DFT results

Calculations on ScNi4Si (Cmmm, No. 65) with r²SCAN yield an incompressibility of 184 GPa. With r²SCAN, we obtain for Ru5Rh7 (R3m, No. 160) an incompressibility of 304 GPa. Calculations on In4Al2O9 (Cmcm, No. 63) with r²SCAN yield an incompressibility of 192 GPa. With r²SCAN, we obtain for CoPt2 (P-3m1) an incompressibility of 243 GPa. With GGA-PBEsol, we obtain for LiPt2Be (Fm-3m) an incompressibility of 186 GPa. Calculations on TmRh2Ge2 (I4/mmm, No. 139) with r²SCAN yield an incompressibility of 152 GPa. With r²SCAN, we obtain for SnSiO3 (P2/c) an incompressibility of 44 GPa. Calculations on CsRb(SH)(SeH) (P21, No. 4) with r²SCAN+rVV10 yield an incompressibility of 12 GPa. With r²SCAN+rVV10, we obtain for Ba12Mg2ZrAs8Se4 (P2, No. 3) an incompressibility of 40 GPa. Calculations on W31N48 (P-31m) with r²SCAN yield an incompressibility of 258 GPa. With r²SCAN+rVV10, we obtain for Au3NbTe4 (P-43m, No. 215) an incompressibility of 34 GPa. Calculations on RhPdCu2ZnAl3 (P4/nmm) with r²SCAN yield an incompressibility of 160 GPa. With r²SCAN+U, we obtain for Cu5AuGe5BO18 (P1, No. 1) an incompressibility of 71 GPa. Calculations on Bi8Sc7Ir(BO3)16 (R-3, No. 148) with r²SCAN yield an incompressibility of 154 GPa. With r²SCAN+rVV10, we obtain for Mg4CdIn2Ga4O8(PO4)4 (C2/m, No. 12) an incompressibility of 135 GPa. Calculations on Cu2Sc2O5 (Pna21, No. 33) with GGA-PBEsol yield an incompressibility of 152 GPa.